DFT results

Be<sub>2</sub>PF (space group R-3m), element: P
functional: an NMR calculation (GIPAW in r2SCAN-L, calibrated on measured shifts)
δ<sub>iso</sub>(³¹P): -436 ppm

NaBeP (space group P4/nmm), element: P
functional: an NMR calculation (GIPAW in r2SCAN-L, calibrated on measured shifts)
δ<sub>iso</sub>(³¹P): -364 ppm

MgBe<sub>2</sub>P<sub>2</sub> (space group P-3m1), element: P
functional: an NMR calculation (GIPAW in r2SCAN-L, calibrated on measured shifts)
δ<sub>iso</sub>(³¹P): -419 ppm